We ran optB88-vdW//rev-vdW-DF2 on CH2OH(ads) → CHOH(ads) + H(ads) on the Ru(10-11) surface (remark: not checked against measurements) and found that its reaction energy (each species adsorbed separately) is -0.29 eV.
We ran r²SCAN+rVV10//rev-vdW-DF2 on CH3CH* + O* -> CH3C* + OH* on Mo (110) (remark: not checked against measurements) and found that its reaction energy (each species adsorbed separately) is 0.34 eV.